Computed values

optB88-vdW//r²SCAN+rVV10 gives MoO2Cl2 adsorbed on a full inhibitor layer of 1,2,4-triazole (bound by triazole + NH2* → C2H2N3* + NH3; 3.4 per nm²), less one molecule per cell, on a-Si$_3$N$_4$ with 4.3 NH$_2$/nm² and 4.3 NH/nm² (simulation cell cross-section 1.16 nm²) (remark: not checked against measurements; one patch of a glass that a learned potential made; the slab has a lower form) an adsorption energy of the intact molecule, negative when bound of -1.43 eV. optB88-vdW//r²SCAN+rVV10 predicts that tricarbonyl(cycloheptatriene)molybdenum adsorbed on a full inhibitor layer of butanethiol (bound by BuSH → C4H9S* + ½ H2; 5.9 per nm²) on bare Mo(110) (1.54 nm² cell) (remark: not checked against measurements) has an adsorption energy of the intact molecule, negative when bound of -0.61 eV. r²SCAN+rVV10 gives tetrakis(ethylmethylamido)hafnium adsorbed on a full inhibitor layer of acetylacetone (enol) (bound by Hacac → C5H7O2* + ½ H2; 2.5 per nm²) on bare Ru(0001) surface (simulation cell cross-section 1.57 nm²) (remark: not checked against measurements) an adsorption energy of the intact molecule, negative when bound of -1.15 eV. HSE06-D3(BJ)//r²SCAN+rVV10 gives RuO4 adsorbed on a full inhibitor layer of butyltrihydroxysilane (bound by Si(nBu)(OH)3 + H* → SiC4H11O2* + H2O; 2.8 per nm²), less one molecule per cell, on amorphous SiO$_2$ with 4.1 OH per 100 Å² of surface (simulation cell cross-section 1.45 nm²) (remark: not checked against measurements; one patch of a glass that a learned potential made; the slab has a lower form) an adsorption energy of the intact molecule, negative when bound of -0.67 eV. optB88-vdW//r²SCAN+rVV10 predicts that bis(cyclopentadienyl)dimethylhafnium adsorbed on a full inhibitor layer of aniline (bound by aniline → C6H6N* + ½ H2; 2.0 per nm²) on bare W(110) surface (simulation cell cross-section 1.48 nm²) (remark: not checked against measurements) has an adsorption energy of the intact molecule, negative when bound of -1.02 eV. r²SCAN+rVV10 gives AlCl3 adsorbed on a full inhibitor layer of butanethiol (bound by BuSH → C4H9S* + ½ H2; 6.1 per nm²) on bare Cu(111) surface (simulation cell cross-section 1.48 nm²) (remark: not checked against measurements) an adsorption energy of the intact molecule, negative when bound of -0.41 eV. r²SCAN+rVV10 predicts that tricarbonyl(trimethylenemethane)ruthenium adsorbed on a full inhibitor layer of aniline (bound by aniline → C6H6N* + ½ H2; 4.5 per nm²), less one molecule per cell, on bare TiN(100) (1.78 nm² cell) (remark: not checked against measurements) has an adsorption energy of the intact molecule, negative when bound of -0.44 eV. ωB97M-V//r²SCAN+rVV10 gives Mo(CO)6 adsorbed on a full inhibitor layer of (dimethylamino)dimethyl(octyl)silane (bound by SiMe2(nOct)(NMe2) + H* → SiC10H23* + C2H7N; 2.7 per nm²) on amorphous Al$_2$O$_3$ with 7.2 OH per 100 Å² of surface (simulation cell cross-section 1.11 nm²) (remark: not checked against measurements; one patch of a glass that a learned potential made; the slab has a lower form) an adsorption energy of the intact molecule, negative when bound of -0.77 eV.